Calculated properties

Bi2 S1 Sb2 Se3 Te2 (Cm, monoclinic); LDA (remark: doubtful: it includes the strain energy of another functional's geometry); excess enthalpy over a mechanical mixture of C2/m Bi2Sb2STe5 and C2/m Bi2Sb2SSe5: -10.61 meV per atom